Calculated properties

Compound	Symmetry	Case	Functional	Remark	Mean electron effective mass [m_e]
Li2SeO4	P4122	-	LDA	-	0.78
Rb2In2As2O	C2/m	-	mTASK	-	0.36
ordered As2Te1.5S1.5	Cm, monoclinic	-	MGGAC	doubtful	0.32
Au2HgO4	I41/a	-	r²SCAN	-	0.34
O6 Sc1 Ta1 Zr1	P42nm, tetragonal	-	r²SCAN+D3(BJ)	-	1.48
Nb1 O8 V1 Y2	I-4m2, tetragonal	-	GGA-PBEsol	-	1.33
Hg1 S1 Se2 Zn2	Cm, monoclinic	-	WC	-	0.06
Cd4 Cs3 O2 Rb1 Se4	P1, triclinic	-	GGA-PBEsol	-	0.20
Ca1 Mg4 O6 Sr1	C2/m, monoclinic	-	GGA-PBEsol	-	0.38
Cd5 S2 Se1 Te3 Zn1	Cm, monoclinic	-	GGA-PBEsol	-	0.06
Ag3 K1 S1 Se3 Zr1	R3m, rhombohedral	-	GGA-PBEsol	-	0.26
ordered AlP0.6Sb0.4	Imm2, orthorhombic	-	r²SCAN+rVV10	doubtful	0.33
As2 Ge1 Te4	R-3m, rhombohedral	2D sheet, 2L	rVV10	-	0.06
Hg1 Li1 Te2 Tl1	C2/m, monoclinic	-	r²SCAN+SOC	-	0.20
Al4 Ga1 N10 Sc4 Y1	C2, monoclinic	-	GGA-PBEsol	-	0.43
Ge1 O4 V1	I41md, tetragonal	-	r²SCAN	doubtful	2.54